Simulation summary

Within r²SCAN, In$_5$GaAl$_2$O$_{12}$ [P1] ((100) biaxial strain, ε = +3%) is found to have a calculated bandgap energy of 2.16 eV. CdHgTe$_2$ [I$\bar{4}$2d] was studied in HISS, where its calculated bandgap energy equals 1.00 eV. Zn2TiGeO6 [R3] was studied in WC, where its calculated bandgap energy equals 2.66 eV. HfNiSi4 [R-3m] (on the lattice of TiNiSi4) was studied in HSE12s, where its calculated bandgap energy equals 0.00 eV. CuZnInSe3 [Cm] was studied in HISS, where its calculated bandgap energy equals 1.48 eV. Pd$_2$NiRu$_5$ [I4/mmm] was studied in r2SCAN+rVV10, where its calculated bandgap energy equals 0.00 eV. ZnIn$_3$PTe$_3$Se [P1] was studied in HSE06, where its calculated bandgap energy equals 1.53 eV. Hf$_2$SnPtSe$_8$ [P3m1] was studied in HSE06, where its calculated bandgap energy equals 0.69 eV.